Computed values

| Compound | Symmetry | System | Method | Remark | Result |
|---|---|---|---|---|---|
| rhombohedral AlPt3Ca2 | R-3m, #166 | - | r2SCAN meta-GGA | - | Pt-site Vzz -26.0 ×10²¹ V/m²; η of the EFG at Pt 0.88 |
| monoclinic SnCr2GeO8 | C2/m, #12 | - | r2SCAN+U shifted to the HSE06 gap | - | absorption coefficient at 589 nm from direct transitions 15 per μm |
| junction between In0.4375Al0.5625P0.1875Sb0.8125 and InAs0.5625P0.125Sb0.3125, coherently strained to (001)-oriented InAs | - | - | HSE06 + SOC | the electron barrier from the first layer into the second and hole barrier from the first layer into the second missed their lab checks | calculated Eg(second layer) 0.126 eV |
| Sb0.4Te0.35Ge0.25 glass | - | - | r2SCAN with HSE06's shift | a learned potential made the glass; this method failed a lab check: Tauc gap, between like materials | calculated Tauc optical gap 0.354 eV |
| Fe14RhIr | P4/mmm | - | r2SCAN meta-GGA | - | Ir-site Vzz 1.05 ×10²¹ V/m²; η of the EFG at Ir 0.00; magnitude of CQ(Ir) 20.8 MHz; frequency of the uppermost Ir NQR line 10.4 MHz |
| CaTiN2 | Pmmn | - | GW (G₀W₀@r2SCAN) | - | calculated smallest direct gap 1.83 eV |
| monoclinic W2BaTeO9 | P21, #4 | point defect La_Ba, at the defect's most favorable μ limit | r2SCAN with HSE06 band edges | further charges may be stable | formation energy (charge +1, Fermi level at VBM) -1.96 eV; formation energy (charge 0, Fermi level at VBM) 1.73 eV |
| triclinic CuAg2AsO4 | P1, #1 | - | r2SCAN meta-GGA | - | one-dimensional r.m.s. amplitude of vibration of silver atoms at 0 K 0.049 angstrom; one-dimensional r.m.s. amplitude of vibration of copper atoms at 0 K 0.048 angstrom; one-dimensional r.m.s. amplitude of vibration of arsenic atoms at 0 K 0.038 angstrom; one-dimensional r.m.s. amplitude of vibration of oxygen atoms at 0 K 0.065 angstrom |
| triclinic Ba4Si2Te5Se3 | P1, #1 | - | HSE06 + SOC | - | undoped Seebeck coefficient along the best-conducting direction at 900 K 436 μV/K; intrinsic Seebeck coefficient along the second most conductive axis at 900 K -890 μV/K; thermopower S at 900 K (undoped, direction of third-highest electrical conductivity) 624 μV/K |
| monoclinic IrLa4AsTe2 | P2/m, #10 | - | r2SCAN+rVV10 | - | elastic constant C44 21.0 GPa; elastic constant C66 10.9 GPa |
| monoclinic NiCaP4O12 | C2/c, #15 | 300 K | r2SCAN+U | - | a-axis lattice thermal conductivity of a single 100 nm grain 1.6 W/m-K; κL along b in a single 100 nm grain 2.1 W/m-K; single-grain lattice thermal conductivity κl (c axis, 100 nm grain) 1.7 W/m-K |
| o-trizirconium tetranitride | - | - | HSE06 + SOC | - | number density of carriers of each sign without doping at 900 K 9.4e+14 per cm³ |
| Y3IrAg | Fmmm | - | r2SCAN meta-GGA | - | Ir-site Vzz 6.44 ×10²¹ V/m²; η of the EFG at Ir 0.79; magnitude of CQ(Ir) 127 MHz; frequency of the uppermost Ir NQR line 69.8 MHz |
| tetragonal GaAuBaGe2 | I-4m2, #119 | - | r2SCAN meta-GGA | - | magnitude of CQ(Au) 93.0 MHz; frequency of the uppermost Au NQR line 46.5 MHz |
| tetragonal Ir2Ca2GeSi | P4mm, #99 | - | r2SCAN meta-GGA | - | Ir-site Vzz 7.42 ×10²¹ V/m²; η of the EFG at Ir 0.72; magnitude of CQ(Ir) 146 MHz; frequency of the uppermost Ir NQR line 79.2 MHz |
| trigonal SnAlSbO6 | P-31c, #163 | point defect W_Sb, at the defect's most favorable μ limit | r2SCAN with HSE06 band edges | further charges may be stable | formation energy (charge +1, Fermi level at VBM) -2.63 eV; formation energy (charge 0, Fermi level at VBM) 0.52 eV |
| tetragonal ordered Ba2As0.5P0.5 | P4/mmm, #123 | - | r2SCAN+rVV10 | - | enthalpy of formation -1.09 eV per atom |
| rhombohedral Ta3P6TeO24 | R3, #146 | - | r2SCAN meta-GGA | - | 298 K rms displacement ⟨u_c²⟩^(1/2) of oxygen atoms 0.131 angstrom; root mean square atomic displacement (O, ⊥ c, 298 K) 0.127 angstrom |
| monoclinic BiI2Br | C2/m, #12 | - | r2SCAN+rVV10 | - | one-dimensional r.m.s. amplitude of vibration of bismuth atoms at 298 K 0.149 angstrom; one-dimensional r.m.s. amplitude of vibration of iodine atoms at 298 K 0.172 angstrom; one-dimensional r.m.s. amplitude of vibration of bromine atoms at 298 K 0.176 angstrom |
| stannite Cu2ZnGeSe4 | I-42m | Zn on Ge's site | HSE06 hybrid DFT | further charges may be stable | zero-phonon energy for electron capture at a centre of charge -1 0.50 eV; lattice reorganization energy λ (e⁻ capture, initial q = -1) 0.09 eV; peak emission energy Eem for electron capture at charge -1 (if radiative) 0.41 eV; emission bandwidth at 300 K for electron capture by a center of charge -1 0.16 eV |
| Rb2PtO2 | I4/mmm | - | r2SCAN + SOC | - | O orbital moment for magnetization along the c axis -0.027 Bohr magnetons; Pt orbital moment for magnetization along [1 −1 0] 0.254 Bohr magnetons |
| beta-potassium tetrahydridoborate | - | point defect B_i, μi fixed by the host's decomposition phases | r2SCAN with HSE06 band edges | further charges may be stable | formation energy (charge +3, Fermi level at VBM) -3.34 eV; formation energy (charge +2, Fermi level at VBM) -1.91 eV; formation energy (charge +1, Fermi level at VBM) -1.10 eV; formation energy (charge 0, Fermi level at VBM) 2.95 eV; formation energy (charge -1, Fermi level at VBM) 7.78 eV |
| orthorhombic IrNi3 | Pnma, #62 | - | r2SCAN + SOC | - | magnetocrystalline anisotropy energy per unit volume 5.46 MJ/m³; anisotropy energy E_ani 0.53 meV per magnetic atom; μ₀H_a 20 T; magnetic hardness parameter κ 3.89; theoretical limit of the magnetic energy product (BH)_max 90 kJ/m³ |
| beta-gallium sesquioxide | C2/m, #12 | Hf_Ga-V_O pair | PBE0 | at or just beyond a band edge in HSE06 | E(0/+) - E_VBM 4.69 eV; E_CBM - E(0/+) 0.22 eV |